DFT results

HfO2 in the tetragonal P42/nmc phase with 6.25% anion-site N substitution and compensating vacancies on 3.12% of the O sites, fully relaxed Hf32O58N4 supercell / DFT (r2SCAN) (remark: the same calculation in r2SCAN+rVV10 missed its lab check; the tetragonal cell is distorted, and is tetragonal only on average) / energy relative to the polar orthorhombic Pca2_1 phase 21.9 meV per formula unit
4H-silicon carbide, carbon self-interstitial next to a nitrogen interstitial defect (C_{i}–N_{i}), 4H polytype, charge 0, spin 1/2, about C1 symmetry, nucleus: C with 2 C at 1.43 to 1.50 Å and 1 Si at 1.72 Å, part of the defect and with the most spin / hybrid DFT (HSE06) (remark: this charge is never the stable one) / isotropic ¹³C hyperfine coupling constant 55.5 MHz / ¹³C anisotropic hyperfine parameter b (A∥ = a + 2b) 50.6 MHz / integrated spin magnetization in the atom's Voronoi volume 0.505 electrons / PAW-sphere s spin population of the atom 0.017 electrons / integrated p spin density inside the atomic PAW sphere 0.275 electrons
amorphous In2O3, O atom (bonded to 3 In at 2.08 to 2.29 Å), defect-free, quenched sample 2 / r2SCAN with semicore states (remark: such values missed their lab check; a learned potential made the glass; the sign means little, as η is near 1) / C_Q(¹⁷O) 4.45 MHz
gas-phase reaction GeCl3(NEt2) → GeCl3(NHEt) + C2H4 / CCSD(T)//PBE0-D3(BJ) (remark: not checked against measurements) / reaction enthalpy at 298 K 73.6 kJ mol⁻¹
Mo [Im-3m], free-standing 1.71 nm diameter [110] nanowire, 65 atoms per repeat / PBEsol on rescaled r2SCAN geometries (remark: not checked against measurements) / E − E_bulk per atom at 0 K 0.766 eV per atom / excess energy per unit nominal surface area at 0 K 3.39 J m⁻²
wurtzite-type AlN with boron on 8.33% of the cation sites, filling adjoining basal planes sequentially, relaxed lattice, Al44B4N48 simulation cell, single ferroelectric domain / DFT (r2SCAN) (remark: not checked against measurements) / piezoelectric stress coefficient e33 1.46 C/m2 / piezoelectric stress coefficient e31 -0.50 C/m2 / piezoelectric stress coefficient e15 -0.22 C/m2 / substrate-clamped piezoelectric coefficient (e31,f) -0.91 C/m2
amorphous MoO3 slab with a surface OH density of 4.1 per nm², modeling the native oxide on molybdenum, reaction O-H* + MoCl5 → O-MoCl4* + HCl at a full inhibitor layer of aniline (bound by aniline + OH* → C6H6N* + H2O; 2.7 per nm²), less one molecule per cell,, supercell area of 1.46 nm² / optB88-vdW//r2SCAN+rVV10 (remark: not checked against measurements; one patch of a glass that a learned potential made) / reaction energy to the adsorbed products, relative to the separated reactants -1.15 eV
β-silicon nitride [P63/m], substitutional aluminum impurity at the silicon site (AlSi), total magnetization (μB): 1 for q = 0, 0 for q = -1 / DD-r2SCAN / configuration-coordinate difference ΔQ between the q = 0 and q = -1 equilibrium geometries 1.16 amu^½ Å / largest atomic displacement between the 0 and -1 charge states 0.10 angstrom
Cl_O in a stack of (001)-oriented m-HfO2 between (001)-oriented TaC electrodes, interface #1, 2.3 Å from the electrode's outermost atomic layer, first shell of 2 Hf and 1 Ta, 7.5×10¹³/cm² / DFT (r2SCAN) (remark: one site in one model) / ΔN_Bader of the electrode due to the defect (positive for electrons gained) 0.48 / closest-neighbor bond length of the Cl atom, to Hf 2.51 angstrom / Bader partial charge of Cl -0.70 e
Heusler InNi2Sc / r2SCAN + Boltzmann transport with electron-phonon scattering (remark: this method missed its lab check) / intrinsic (phonon-limited) resistivity ρ at 295 K 14.7 μΩ cm / phonon-limited electron mean free path at 295 K, calculated as ρλ divided by the phonon-limited resistivity 6.26 nm
dissociative electron ionisation of an isolated Pt(CO)2(PF3) molecule into Pt(CO)2⁺, neutral PF3 and 2 outgoing electrons / B2GP-PLYP-D3(BJ)//ωB97X-D3(BJ) (remark: not checked against measurements) / thermochemical threshold at 0 K 10.26 eV
tetragonal (P42/nmc) Hf0.5Zr0.5O2 with Sr on 3.12% of the cation sites and compensating vacancies on 1.56% of the O sites, clamped to the polar phase's (111) plane at -2% biaxial strain, in its own lowest orientation, one quasi-random Zr16Hf15SrO63 cell / r2SCAN+rVV10 (remark: the tetragonal cell is distorted, and is tetragonal only on average) / average Bader charge of Sr 1.59 e / average Bader charge of Hf 2.73 e / average Bader charge of Zr 2.69 e / average Bader charge of O -1.36 e
regular near-interfacial C-C bond in SiO2-on-4H-SiC model 4 (polar basal planes), 1.1 Å into the 4H-SiC from interface 1, the Si face, (0001), of 4H-SiC against SiO2, at a site bonded to 1 C + 3 Si / hybrid DFT (HSE06) (remark: one site in one model; the defect moves or rebonds away from this site) / net spin moment of the cell at charge +1 1 μ_B / shortest C-C distance across the vacancy in charge state +1 1.58 angstrom / Hirshfeld spin population of the most spin-polarized atom, C, charge state +1 0.57 μ_B
tetragonal (P42/nmc) ZrO2 with Si on 6.25% of the cation sites and uncompensated vacancies on 1.56% of the O sites, stress-free, one quasi-random Zr30Si2O63 cell / DFT (r2SCAN) (remark: not checked against measurements) / theoretical band gap (counting any defect levels) 1.46 eV
IGZO [P2/m], substitutional osmium impurity at the gallium site (OsGa), ordered cation sublattice, most stable configuration taken separately for each charge state / hybrid DFT (HSE06) (remark: the supercell may bias an open shell's anisotropy; not checked against measurements) / rate of change of the formation energy with equibiaxial tensile strain in (001), charge +3, Fermi level at the top of the valence band 54 meV/% / dE_f/dε (uniaxial stress ∥ [100], tensile ε > 0, q = +3, EF = E_VBM) -14 meV/%
Ce-doped t-Hf0.5Zr0.5O2 (P42/nmc, 6.25% Ce on cation sites), lattice-matched to the polar phase's (111) plane under +1% biaxial strain, own minimum-energy orientation, cation disorder from a single Hf15Zr15Ce2O64 SQS / DFT-PBEsol (remark: not checked against measurements) / short lattice constant of the pseudocubic cell 5.093 angstrom / intermediate pseudocubic lattice parameter 5.098 angstrom / maximum pseudocubic lattice parameter 5.215 angstrom
2H-aluminum nitride, nitrogen vacancy defect (VN), net charge +3 e / DFT (r2SCAN) / average net Bader charge of 3 aluminum atoms at a distance of 2.3 Å from the defect centre 2.32 e / Bader partial charge q on one aluminum atom lying 2.6 Å from the defect center 2.37 e / average net Bader charge of 11 nitrogen atoms at a distance of 3.1 Å from the defect centre -2.39 e / Bader partial charge q on one aluminum atom lying 3.1 Å from the defect center 2.41 e / Bader partial charge q on one nitrogen atom lying 4.8 Å from the defect center -2.43 e
F/a-HfO2 at 6.7 F atoms nm⁻², surface Hf atom (bonded to F and 5 O, and to O of the adsorbate; 3.3 Å below the adsorbate-free surface's top heavy atom) beside reacted acetic acid (split into C2H3O2 (on Hf) and H (on O)), areal coverage of 0.84 per square nanometer / r2SCAN on r2SCAN+rVV10 geometries (remark: one small patch, and a learned potential made the glass; the surface is metastable, as it has a lower form; other products may be lower) / ground-state QTAIM charge of Hf 2.68 e / Bader charge of Hf with the core hole (hole charge included) 2.83 e
amorphous Al2O3 with 7.2 OH per nm², reaction O-H* + APTES → O-Si(OEt)2(C3H8N)* + EtOH (APTES = (3-aminopropyl)triethoxysilane), 1.11 nm² cell / HSE06-D3(BJ)//r2SCAN+rVV10 (remark: r2SCAN+rVV10 missed its lab check on barriers; crowded by its periodic images; one patch of a glass that a learned potential made; the slab has a lower form) / activation barrier relative to the adsorbed state 1.30 eV / saddle-point energy relative to the isolated reactants -1.05 eV
Ce-doped monoclinic HfO2 (P21/c) with 12.5% of cation sites substituted, 0 GPa, Hf28Ce4O64 quasirandom supercell, single configuration / hybrid DFT (HSE06) (remark: not checked against measurements) / theoretical band gap (counting any defect levels) 4.07 eV
ruthenium monosilicide [Pm-3m], substrate-free layer, 1.02 nm thick, parallel to the (100) plane, atomic layers: 7, termination: Si on both faces / RPBE on rescaled r2SCAN geometries (remark: this method missed its lab check on elements' work functions) / work function Φ 5.00 eV
OH-terminated disordered RuO2 layer on Ru(0001) at 3.8 OH/nm², modelling native ruthenium oxide, reaction BuSH → SBu* + H* (by S-H scission; BuSH = butanethiol), supercell area of 1.57 nm² / r2SCAN+rVV10 (remark: this method missed its lab check on barriers; one patch of a glass that a learned potential made) / activation barrier relative to the adsorbed state 0.29 eV / saddle-point energy relative to the isolated reactants -1.46 eV
non-crystalline SiO2 with 4.1 surface OH per nm², reaction O-H* + O-Si(OEt)3* → (O)2Si(OEt)2* + EtOH (later ligand exchange; following O-H* + Si(OEt)4 → O-Si(OEt)3* + EtOH; the grafted Si is bonded to one O of the surface), surface supercell of 1.45 nm² / transition-state theory on RPBE//r2SCAN+rVV10 (remark: r2SCAN+rVV10 missed its lab check on barriers; one patch of a glass that a learned potential made) / log10 k (k in s⁻¹) at 100 °C -7.5 / log10 k (k in s⁻¹) at 200 °C -3.4 / log10 k (k in s⁻¹) at 300 °C -0.8 / log10 k (k in s⁻¹) at 400 °C 1.0
oxygen vacancy near the a-Al2O3/a-InGa3Zn2O8 interface, within non-crystalline InGa3Zn2O8, 2.6 Å from interface no. 1 / TASK (remark: one site in one model; the glass itself may hold the carrier; includes a wider rearrangement of the stack; a lower structure may be missing; the same calculation in HSE06 missed its lab check) / Fermi level above the amorphous InGa3Zn2O8 VBM at which charge states +2 and 0 have equal formation energy 2.00 eV
an isolated pair of neutral Ir and Bi atoms, lowest electronic state found, the interaction energy over the bare nuclei's repulsion / scalar-relativistic r2SCAN (remark: not checked against measurements) / interatomic screening function at 0.45 Å separation 0.0405 / interatomic screening function at 0.5 Å separation 0.0313 / interatomic screening function at 0.6 Å separation 0.0198 / interatomic screening function at 0.7 Å separation 0.0130 / interatomic screening function at 0.8 Å separation 0.00877 / interatomic screening function at 0.9 Å separation 0.00602
free pair of neutral helium and silver atoms, collision treated classically, repulsive wall only, lowest state found, as a function of relative translational energy / scalar-relativistic MP2 (remark: not checked against measurements) / σMT(E = 100 eV) 1.57 Å² / σMT(E = 300 eV) 0.803 Å² / σMT(E = 1000 eV) 0.341 Å² / σMT(E = 3000 eV) 0.124 Å²
interstitial H near the interface of SiO2 on the polar faces of GaN, SiO2 on N-face GaN(000-1), interface 2, 2.2 Å deep in the GaN, 1 N neighbours for q = +1, 3 Ga for q = -1 / HISS (remark: one site in one model; the same calculation in HSE06 missed its lab check) / defect effective U parameter centered on charge state 0 -2.88 eV
pristine Cu(111), reaction HfCp(NMe2)3 → C11H22HfN3* + H* (by C-H scission; HfCp(NMe2)3 = (cyclopentadienyl)tris(dimethylamido)hafnium) at a full inhibitor layer of 1-hexyne (bound by BuCCH → C6H9* + ½ H2; 6.1 per nm²), less one molecule per cell,, supercell area of 1.48 nm² / rev-vdW-DF2//r2SCAN+rVV10 (remark: not checked against measurements; a surface atom is drawn up, over an unknown barrier; from a constrained structure, not a true saddle) / saddle-point energy relative to the isolated reactants 2.72 eV / activation barrier relative to the adsorbed state 3.33 eV / ΔETS = ETS(with inhibitor) − ETS(without inhibitor), best site on each surface 3.07 eV
O_i in a-In-Zn-O (In:Zn = 2:1), at a site where it rests at charge 0 as a peroxide ion, with O bonded to Zn at 2.02 Å, In at 2.31 Å, and O bonded to In at 2.12 Å, Zn at 2.15 Å, Zn at 2.16 Å / HSE06 (relaxed in HSE06) (remark: a learned potential made the glass; not checked against measurements, and a related check on crystals missed; one site in one model; a lower form of another sort isn't counted) / acceptor level (0/−1) below Ec 0.02 eV / double acceptor level (−1/−2) below Ec 1.03 eV / acceptor level (0/−1) above Ev 1.88 eV / double acceptor level (−1/−2) above Ev 0.88 eV
zircon-type hafnium silicate, hafnium vacancy defect next to a hydrogen interstitial defect (Vac_{Hf}–H_{i}), charge 0, spin 1/2, about C1 symmetry, nucleus: Si with 4 O at 1.60 to 1.70 Å, 1.7 Å from the atom with the most spin / hybrid DFT (HSE06) (remark: this charge is never the stable one; the isotropic part lacks core polarization) / Si-29 contact hyperfine constant 32.5 MHz / A_dip(²⁹Si) (A∥ = A_iso + 2A_dip) -1.00 MHz
the reaction SiHCl3* → SiCl3* + H* on Rh(211) / r2SCAN+rVV10//rev-vdW-DF2 (remark: the same calculation in rev-vdW-DF2 missed its lab check; it probably has a faster way to split; the slab's lower magnetic state isn't used; further bonds break past the saddle) / reaction barrier measured from the adsorbed reactant 0.09 eV / ETS − E(gas-phase reactant) -1.06 eV
free pair of neutral chlorine and iodine atoms, lowest state found, φ defined by V(r) = (Z_1Z_2e²/4πε_0r)φ(r) / scalar-relativistic r2SCAN (remark: not checked against measurements) / interatomic screening function at 0.6 Å separation 0.0444 / interatomic screening function at 0.7 Å separation 0.0311 / interatomic screening function at 0.8 Å separation 0.0224 / interatomic screening function at 0.9 Å separation 0.0168 / interatomic screening function at 1 Å separation 0.0126 / interatomic screening function at 1.1 Å separation 0.00948